Simulation summary

CsRbSn2O3 in C2; PBEsol (remark: without LO-TO splitting); maximum zone-center phonon frequency (no LO-TO splitting) 640 cm⁻¹